We ran HSE06 on Au incorporated on the Mg sublattice (Au_Mg) in wolframite-type magnesium molybdate (1-in-4 replacement) (remark: doubtful: it includes the strain energy of another functional's geometry) and found that its substitution energy is 8.20 eV. We ran HSE06 on Cl incorporated on the Se sublattice (Cl_Se) in BiSc4Te2Se (No. 10) (1-in-4 replacement) and found that its substitution energy is 1.35 eV. When Pd incorporated on the Pt sublattice (Pd_Pt) (site 1 of 3) in Pt2BaP3 (No. 14) (1-in-8 replacement) is calculated with r2SCAN, the substitution energy is 0.63 eV. We ran mBEEF on Pb incorporated on the Sr sublattice (Pb_Sr) (10-fold site) in strontium orthovanadate (Sr3V2O8) (No. 166) (1-in-6 replacement) (remark: doubtful: it includes the strain energy of another functional's geometry) and found that its substitution energy is 4.77 eV. We ran PBEsol on Y incorporated on the Sr sublattice (Y_Sr) (8-fold site) in strontium hafnate (SrHfO3) (No. 63) (1-in-8 replacement) and found that its substitution energy is 1.36 eV. When Na incorporated on the Hf sublattice (Na_Hf) in Nb2HfC2 (No. 12) (1-in-7 replacement) is calculated with r²SCAN+SOC (remark: doubtful: it includes the strain energy of another functional's geometry), the substitution energy is 4.37 eV. When Cl incorporated on the Te sublattice (Cl_Te) in titanium monotelluride (TiTe) (No. 62) (1-in-16 replacement) is calculated with HSE06 (remark: doubtful: it includes the strain energy of another functional's geometry), the substitution energy is 0.17 eV. We ran LDA on Pt incorporated on the Ir sublattice (Pt_Ir) (next to 6 Ir, 4 Mg and 4 Zr) in Ir3Zr2Mg (No. 123) (1-in-12 replacement) (remark: doubtful: it includes the strain energy of another functional's geometry) and found that its substitution energy is -0.30 eV. When Sc incorporated on the Mo sublattice (Sc_Mo) (site 2 of 4) in ordered MoS0.25Se0.25Te1.5 (No. 1) (1-in-16 replacement) is calculated with BEEF-vdW (remark: doubtful: it includes the strain energy of another functional's geometry), the substitution energy is -1.44 eV. When Br incorporated on the Te sublattice (Br_Te) in Pb3S2Te (No. 2) (1-in-4 replacement) is calculated with PET-MAD-S 1.6 (machine-learned potential), the substitution energy is -0.57 eV. We ran PET-OMAD-S (machine-learned potential) on Ru incorporated on the Ti sublattice (Ru_Ti) in B11 AuTi (No. 129) (1-in-16 replacement) and found that its substitution energy is 1.00 eV. When P incorporated on the As sublattice (P_As) in Ni5SiAs (No. 123) (1-in-4 replacement) is calculated with r2SCAN, the substitution energy is -0.89 eV. When Sn substituting for As in In4P3As (Pmm2) (1 in 4) is calculated with r²SCAN+SOC, the substitution energy is 1.88 eV. We ran HSE06 on Cd substituting for Ga in Sc2Ru4GaAl (P4/mmm) (1 in 4) and found that its substitution energy is 2.20 eV. We ran PET-OMat-S+D3(BJ) (machine-learned potential) on As incorporated on the Se sublattice (As_Se) (site 5 of 5) in ZrSSe (No. 156) (1-in-15 replacement) and found that its substitution energy is 2.09 eV. We ran PET-OMat-S (machine-learned potential) on Ni substituting for Mn in Hf3Mn2Ir (P4/mmm) (1 in 8) and found that its substitution energy is -0.51 eV.